Task: estimate the RPBE//rev-vdW-DF2 result for HCOOH(a) → COOH(a) + H(a) on Ru(0001) precovered with 1.3 2,4-dimethylpentadienyl/nm² (1.59 nm² cell, dmpd: 2,4-dimethylpentadienyl) (remark: the saddle has no imaginary mode on a rigid slab; the clean surface's cell may differ in width).
Answer: ETS(covered) − ETS(clean), both relative to the gas phase 0.08 eV